{"compound": "BaClI", "space_group": "F-43m", "method": "DFT-PBEsol", "lowest optical phonon at the zone centre (negative if imaginary) [cm⁻¹]": 87.97}
{"compound": "WTi₃N₄", "space_group": "P-3m1, #164", "method": "PET-MAD-S 1.6 (machine-learned potential)", "lowest optical phonon at the zone centre (negative if imaginary) [cm⁻¹]": 124.1}